Si(110), each top Si atom capped by one H, after adsorption of 4.8 H nm⁻², reaction H(g) → H(surface), lateral cell area of 1.25 nm² / HSE06//r2SCAN+rVV10 (remark: r2SCAN+rVV10 missed its lab check on metals; a rebuilt layer, which a real surface needn't reach) / coverage-averaged reaction energy, 0 → this coverage -2.19 eV
initially bare Al(110), after adsorbing 2.2 Cl per nm², reaction 1/2 Cl2(g) → Cl(surface), 0.90 nm² cell / RPBE//r2SCAN+rVV10 (remark: r2SCAN+rVV10 missed its lab check) / coverage-averaged reaction energy, 0 → this coverage -2.15 eV / average reaction energy from 1.1 per nm² to this coverage -2.12 eV
rearranged form of bare monoclinic HfO2(001), after replacing 8.5 O per nm² by S, reaction O(surface) + 1/2 S2(g) → S(surface) + 1/2 O2(g), 1.05 nm² cell / HSE06//r2SCAN+rVV10 (remark: not checked against measurements; a rebuilt layer, which a real surface needn't reach) / coverage-averaged reaction energy, 0 → this coverage 1.91 eV
bare Cu(100) following nitrogen adsorption, 3.9 × 10¹⁴ cm⁻² N added, reaction 1/2 N2(g) → N(surface), lateral cell area of 1.01 nm² / rev-vdW-DF2//r2SCAN+rVV10 (remark: r2SCAN+rVV10 missed its lab check) / coverage-averaged reaction energy, 0 → this coverage 0.34 eV / average reaction energy from 1.0 per nm² to this coverage 0.29 eV